Calculations on Ni2B [I41/amd] with r2SCAN yield a magnetic moment of 0.0 Bohr magnetons per atom.
Calculations on NaLaO2 [Pnma] with r2SCAN yield a magnetic moment of 0.0 Bohr magnetons per atom.
Calculations on TlBaScF6 [F-43m] with r2SCAN0 yield a magnetic moment of 0.0 Bohr magnetons per atom.
With PBE+D3, we obtain for Si(NH3)H2I2 [Pmn21] a magnetic moment of 0.0 Bohr magnetons per atom.
With r2SCAN+rVV10, we obtain for Ca2RuO3Br [Cmcm] a magnetic moment of 0.0 Bohr magnetons per atom.
With PBE, we obtain for Y2InGe2 [P4/mbm] a magnetic moment of 0.0 Bohr magnetons per atom.
With r2SCAN, we obtain for Nd2ZnGa [P4/mmm] (remark: 4f moments left out) a magnetic moment of 0.0 Bohr magnetons per atom.
Calculations on K2WTcO6 [P4/mmm] with r2SCAN yield a magnetic moment of 0.0 Bohr magnetons per atom.
Calculations on Li4B3N3Se2 [R32] with r2SCAN yield a magnetic moment of 0.0 Bohr magnetons per atom.
With r2SCAN+rVV10, we obtain for NdInTe2 [R-3m] (remark: 4f moments left out) a magnetic moment of 0.0 Bohr magnetons per atom.
Calculations on Mn4FeIr3 [P4/mmm] with r2SCAN (remark: the magnetic order is undecided) yield a magnetic moment of 0.3 Bohr magnetons per atom.
With r2SCAN, we obtain for TlCl3 [Fdd2] a magnetic moment of 0.0 Bohr magnetons per atom.